DFT results

C9H13ClN2O2 (P-1); r²SCAN+rVV10; carbon 2p occupation number per atom 2.6; C 2p-band center vs. VBM (occupied states) -5.43 eV; hydrogen 1s occupation number per atom 0.5; H 1s-band center vs. VBM (occupied states) -7.01 eV; oxygen 2p occupation number per atom 5.0; O 2p-band center vs. VBM (occupied states) -5.01 eV
Ba6As3O (Cmc21); r²SCAN+rVV10; NN Ba–O separation 2.47 Å; NN Ba–As separation 3.25 Å
Rb3Pb4F12 (Im-3); DFT (r2SCAN); interband ε_2 at 3 eV 0.15; interband ε_2 at 5 eV 1.3
HgGaSCl (P3m1); r²SCAN+rVV10 shifted to the HSE06 gap; ordinary index n_o at 589 nm (E ⊥ c) 2.90; refractive index for 589 nm light polarised parallel to the c-axis 2.56
Na5V7O14 (P1); r²SCAN+U; magnetization 0.48 T
RbK2InBr4 (P2/m); r²SCAN+rVV10; absolute value of eQV_zz/h at the indium nucleus 10.3 MHz; highest NQR transition frequency for In 1.71 MHz
Ca2CuAu (Amm2); DFT (r2SCAN); density of electronic states at ε_F 0.55 per eV per atom
K2PmHoTe4 (P2/m); r²SCAN+rVV10; tellurium 5p occupation number per atom 4.8; Te 5p-band center vs. VBM (occupied states) -1.68 eV
AgCrSe2 (R3m); DFT (r2SCAN); NN Cr–Se separation 2.52 Å; NN Ag–Se separation 2.53 Å
NdCoGa (Pnma); DFT (r2SCAN) (remark: metallic, and in good metals electrons carry most of the heat); Pugh's ratio B/G 1.61; P-wave velocity V_P 4.09 km/s; transverse sound velocity 2.38 km/s; v_m 2.65 km/s; Debye temperature 293 K; minimum lattice thermal conductivity 0.68 W/(m·K)
V3WIr4 (Cmmm); DFT (r2SCAN); worst-axis resistivity scaling figure of merit ρ_0 × λ 14.6 ×10⁻¹⁶ Ω m²; transport spin polarisation 8 %
Ca2Pd2Pt (Immm); DFT (r2SCAN); absolute value of eQV_zz/h at the palladium nucleus 183 MHz; highest NQR transition frequency for Pd 53.9 MHz
Rb2CeW3O12 (R-3m); hybrid DFT (HSE06); calculated E_g (direct) 3.33 eV; calculated E_gap with SO coupling 3.25 eV; calculated direct band gap with SOC 3.25 eV
Li8Bi2PdO10 (C2/m); DFT (r2SCAN); effective electron mass in the b direction 0.79 m0; electron effective mass in a direction tilted 18 degrees from the a axis 0.95 m0; electron effective mass at 18° from the normal to the ab plane 1.4 m0
CdC2H3PO3·H2O (Pmn21); hybrid DFT (HSE06); calculated band-gap energy 5.47 eV
Sr2LaAl2O7 (I4/mmm); hybrid DFT (HSE06); largest absolute integrated magnetization in any O atomic sphere 0.24 μ_B